{"formula": "BaSrHfNbO6", "sg": "No. 216", "xc": "DFT-PBE", "calculated band gap [eV]": 0.00}